{"compound": "amorphous InGaZnO4", "system": "O atom (neighbours Ga at 1.91 Å (which has 3 O), Zn at 2.02 Å (4 O), Zn at 2.07 Å (4 O), Zn at 2.08 Å (4 O); 2.74 Å from the defect) at an O vacancy (charge 0; the missing O was bonded to 2 Ga and 1 Zn; nearest metals Ga at 1.4 Å, Ga at 1.5 Å, Zn at 2.8 Å, In at 2.9 Å and In at 3.4 Å), 1 eV broadening, energy scale calibrated to ZnO's measured peak", "method": "r2SCAN with half a core hole", "remark": "not checked against measurements; a learned potential made the glass; includes a lasting rearrangement of the glass", "O K-edge absorption intensity at the top of peak 1 of 3 (as a cross section) [Mb]": 1.05, "cross section at the 2nd of 3 maxima in the O K-edge NEXAFS [Mb]": 1.24, "oxygen K-edge X-ray absorption cross section at peak 3 of 3 [Mb]": 0.45}